Crystal, Space group, Case, Functional, Remark, Result
InSb, F-43m, "in shear on (111) along [11-2], other stresses relaxed", r2SCAN meta-GGA, -, volume change (at 1.4% shear strain) 0.0 %; volume change (at 3.5% shear strain) 0.0 %; volume change (at 7% shear strain) -0.1 %; volume change (at 10.5% shear strain) -0.3 %; volume change (at 14% shear strain) -0.5 %; volume change (at 17.5% shear strain) -0.8 %
ruthenium monosilicide, "Pm-3m, No. 221", "strained along the (100) plane normal, no lateral cell relaxation", r2SCAN meta-GGA, "run without spin, though a magnetic state lies lower at the highest stress", volume change (at 1.2% tensile strain) 1.2 %; volume change (at 3% tensile strain) 3.0 %; volume change (at 6% tensile strain) 6.0 %; volume change (at 9% tensile strain) 9.0 %
indium monoarsenide, "F-43m, No. 216", "strained along the (100) plane normal, no lateral cell relaxation", r2SCAN meta-GGA, -, volume change (at 1.2% tensile strain) 1.2 %; volume change (at 3% tensile strain) 3.0 %; volume change (at 6% tensile strain) 6.0 %; volume change (at 9% tensile strain) 9.0 %; volume change (at 12% tensile strain) 12.0 %; volume change (at 15% tensile strain) 15.0 %
silicon(IV) oxide, "P41212, No. 92", "tetragonal α-cristobalite, [110] tension, other five stress components relaxed", r2SCAN meta-GGA, the structure may change to another form before the highest stress; past the first instability in r2SCAN, volume change (at 37.5% tensile strain) 25.8 %; volume change (at 40% tensile strain) 26.9 %; volume change (at 42.5% tensile strain) 27.8 %; volume change (at 45% tensile strain) 29.0 %; volume change (at 47.5% tensile strain) 30.5 %; volume change (at 50% tensile strain) 31.9 %
elemental ruthenium, "P63/mmc, No. 194", "periodically ordered alloy containing 1 Li_Ru per 16 Ru lattice sites, Ru15Li (P-6m2), uncharged cell, stretched in the [0001] direction with all other strains free to relax", r2SCAN meta-GGA, "run without spin, though a magnetic state lies lower at the highest stress", volume change (at 15% tensile strain) 8.8 %; volume change (at 17.5% tensile strain) 10.2 %; volume change (at 20% tensile strain) 11.6 %
diplatinum silicide, "I4/mmm, No. 139", "under uniaxial tension along [001], all other stress components relaxed", r2SCAN meta-GGA, past the first instability in r2SCAN, volume change (at 17.5% tensile strain) 8.2 %; volume change (at 20% tensile strain) 9.6 %; volume change (at 22.5% tensile strain) 11.0 %; volume change (at 25% tensile strain) 12.5 %; volume change (at 27.5% tensile strain) 14.1 %; volume change (at 30% tensile strain) 15.6 %
WS2, P63/mmc, "2H polytype, in tension along [0001], other stresses relaxed", r²SCAN+rVV10, -, volume change (at 12.5% tensile strain) 12.2 %
iridium monosilicide, "Pnma, No. 62", "MnP-type cell with c > a > b, [010] shear loading on (001), otherwise stress-free", r2SCAN meta-GGA, -, volume change (at 1.4% shear strain) 0.0 %; volume change (at 3.5% shear strain) 0.0 %; volume change (at 7% shear strain) 0.1 %; volume change (at 10.5% shear strain) 0.1 %; volume change (at 12.2% shear strain) 0.1 %; volume change (at 13% shear strain) 0.0 %
titanium(IV) oxide, "P42/mnm, No. 136", "rutile-type, pulled along [100] with all other stress components at zero", r2SCAN meta-GGA, past the first instability in r2SCAN, volume change (at 2.5% tensile strain) 0.6 %; volume change (at 5% tensile strain) 1.2 %; volume change (at 7.5% tensile strain) 1.9 %; volume change (at 10% tensile strain) 2.7 %; volume change (at 12.5% tensile strain) 3.6 %; volume change (at 15% tensile strain) 4.6 %
cobalt monoaluminide, "Pm-3m, No. 221", "uniaxial tension along [111] superimposed on a constant hydrostatic pressure of 4 GPa, other stress components relaxed, stress and strain relative to the hydrostatic state", r2SCAN meta-GGA, "run without spin, though a magnetic state lies lower at the highest stress", volume change (at 30% tensile strain) 16.1 %; volume change (at 32.5% tensile strain) 17.1 %
boron nitride, "P63/mmc, No. 194", "layered hexagonal structure, uniaxial tension along [2-1-10], other stresses relaxed", r²SCAN+rVV10, -, volume change (at 15% tensile strain) 10.3 %; volume change (at 17.5% tensile strain) 10.9 %; volume change (at 18.8% tensile strain) 12.5 %; volume change (at 20% tensile strain) 12.7 %; volume change (at 22.5% tensile strain) 13.5 %